compound  case  theory  remark  initial-state In 1s binding-energy shift (relative to its element's mean in the defect-free film) [eV]  initial-state In 1s binding-energy shift (relative to the same atom without the defect) [eV]
amorphous InGaZnO4 quenched at 270 K/ps  In atom (neighbours O at 2.05, 2.10, 2.14, 2.16, 2.41 and 2.60 Å; nearest metal Zn at 2.91 Å; 3.26 Å from the defect) at interstitial H (charge +1; as a hydroxyl; nearest metals Zn at 2.3 Å, In at 2.5 Å, Zn at 2.8 Å, In at 2.9 Å and Zn at 3.1 Å)  r2SCAN  not checked against measurements; a learned potential made the glass; without the cell's charged background, about 0.2 eV higher per unit of positive charge; with the core hole its sign may differ  0.25  0.41